DFT results

Within r²SCAN, an O atom (bonded to 3 In and 1 Ga; 3.68 Å from the defect) at interstitial H (charge -1; as a hydroxyl; nearest metals Ga at 2.4 Å, Zn at 2.5 Å, Zn at 2.5 Å, Zn at 2.9 Å and Ga at 3.1 Å) in amorphous InGaZnO4 of low density (5.53 g/cm³) (remark: such values missed their lab check; a learned potential made the glass; it may ionize in a larger cell; metals trap two of the electrons, and in HSE06 such forms are almost never as stable as charge +1; includes a lasting rearrangement of the glass) is found to have an oxygen-17 quadrupolar coupling C_Q of -2.34 MHz and a ηQ of 0.79.